First-principles data

wz-Al0.67Sc0.33N with a cation-site La concentration of 16.7%, (0001) film at +2% biaxial strain, one quasi-random Al24Sc16La8N48 cell, single domain
functional: DFT-PBEsol
remark: not checked against measurements
piezoelectric constant e33: 2.68 C/m²
piezoelectric constant e31: -0.63 C/m²
piezoelectric constant e15: -0.34 C/m²
piezoelectric constant e31,f of a clamped film: -2.48 C/m²

zircon-type hafnium orthosilicate, Sb at the Hf position (Sb_{Hf}), charge +1, atom: O with 1 Si at 1.66 Å, 1 Sb at 2.05 Å and 1 Hf at 2.31 Å, 2.0 Å from the defect
functional: DFT (r2SCAN)
Bader charge of O (ground state): -1.44 e
change in the Bader charge of O (from the perfect crystal): 0.04 e